When La3Rh9B2Ge (P-3m1) is calculated with rev-vdW-DF2, the density of states within about 0.4 eV of the Fermi energy is 0.577 states/eV per atom. When La_Ru (q = 0) in LaRuRhAs2 (I-4m2, No. 119) (calculated in a cell of 25 atoms) is calculated with DFT (PBEsol), the density of states within about 0.4 eV of the Fermi energy is 0.529 states/eV per atom. When a neutral Ba vacancy (6-fold site) in Ba2AuCu (Amm2) (24-atom cell) is calculated with r2SCAN+D4, the density of states within about 0.4 eV of the Fermi energy is 0.682 states/eV per atom. We ran HSEsol on v_Ni (q = 0) (11-fold site) in Ni5GeSi (P4/mmm, No. 123) (calculated in a cell of 28 atoms) and found that its density of states within about 0.4 eV of the Fermi energy is 0.214 states/eV per atom.